Computed values

When Hg3PbSe4 (P-43m) is calculated with PBEsol, the hole conductivity effective mass (directional harmonic mean) is 1.435 mₑ, the Voigt–Reuss–Hill shear modulus is 5.99 GPa, the Young's modulus (Voigt–Reuss–Hill average) is 17.21 GPa, the largest normal-mode wavenumber at the simulation cell's Brillouin-zone center is 158.9 1/cm, the HgSe–PbSe mixing energy (F-43m endmembers as reference) is 29.25 meV/atom and the ν_VRH is 0.437.

When MgZn3STe3 (Pmm2) is calculated with PBEsol, the average electron effective mass is 0.13 mₑ.

We ran HSE12s+SOC on ordered Nb3Te0.5Se0.5 (Pm-3) and found that its longitudinal wave velocity of the polycrystalline aggregate is 5.767 km/s, its polycrystalline transverse sound velocity is 3.240 km/s and its θD from the mean sound velocity is 415.1 K.

When GaAlN2 (Pmmn) (-1% biaxial strain in the (100) plane) is calculated with evGW0@PBEsol, the calculated band gap is 3.81 eV.

When zinc-blende magnesium selenide is calculated with PET-MAD-S 1.6+D3(BJ) (machine-learned potential), the cell volume per atom is 25.9 Å^3/atom.

When GaB2P3 (P3m1) is calculated with RPA@r²SCAN, the E_f is -0.28 eV per atom.

We ran PBEsol on TiV2C2 (R-3m) and found that its C33 is 469.6 GPa, its C44 is 113.6 GPa, its unscreened plasma energy averaged over polarisation directions is 2.869 eV, its in-plane Drude plasma frequency is 2.949 eV, its ωp ∥ c is 2.702 eV and its direction-averaged ρλ is 21.20 10⁻¹⁶ Ω m².

When Cs2SnGeF2Br4 (Pm) is calculated with PBEsol, the cell volume per atom is 29.5 Å^3/atom.

We ran PET-MAD-S 1.6+D3(BJ) (machine-learned potential) on C2F6S (P2_1/m) (at 2 GPa) (remark: without LO-TO splitting) and found that its maximum zone-center phonon frequency (no LO-TO splitting) is 1800 1/cm.

When Li2TlPO4 (I-42m) is calculated with r²SCAN+D4, the E_f is -2.19 eV per atom.

When Na3MnH6 (R-3) (-1.2% biaxial strain in the (11-20) plane) is calculated with PBEsol, the total magnetic moment per atom is 0.20 Bohr magnetons per atom.

When Cd3SSe2 (P31m) is calculated with PET-MAD-S 1.6 (machine-learned potential), the E_f is -0.78 eV per atom.